First-principles data

| Compound | Case | Theory | Remark | Result |
|---|---|---|---|---|
| amorphous InGaZnO₄ quenched at 270 K/ps | O atom (bonded to 3 In and 1 Zn at 2.07 to 2.17 Å), no defects, quench #5 | r2SCAN | such values missed their lab check; a learned potential made the glass | ¹⁷O NMR quadrupolar coupling parameter C_Q 1.60 MHz; electric field gradient asymmetry parameter 0.71 |
| amorphous In-Ga-Zn-O (In:Ga:Zn = 2:1:1) | O atom (bonded to 2 In and 1 Ga at 1.81 to 2.12 Å), no defects, quench #6 | LAK on r2SCAN geometries | such values missed their lab check; a learned potential made the glass | ¹⁷O NMR quadrupolar coupling parameter C_Q 5.08 MHz |